Calculated properties

According to LDA, m-HfO2 (space group P21/c) with substitutional La at 3.12% and Gd at 3.12% of cation sites plus charge-compensating vacancies at 1.56% of O sites (stress-free, one quasi-random Hf30LaGdO63 cell) (remark: not checked against measurements) has a ΔE relative to the polar Pca2_1 phase of -27.1 meV per formula unit.

At the r²SCAN level, tetragonal (P42/nmc) ZrO2 with Si on 3.12% of the cation sites and uncompensated vacancies on 3.12% of the O sites (stress-free, one quasi-random Zr31SiO62 cell) (remark: the same calculation in r2SCAN+rVV10 missed its lab check) shows a ΔE relative to the polar Pca2_1 phase of -8.3 meV per formula unit.